Calculated properties

- EuPtH6 [R-3m]: r2SCAN ρλ figure of merit along the worst transport axis 564 ×10⁻¹⁶ Ω m², spin polarization of the current 100 %
- Co7(TeO3)4Br6 [No. 15]: r²SCAN+U magnetization M 0.10 μ_B/atom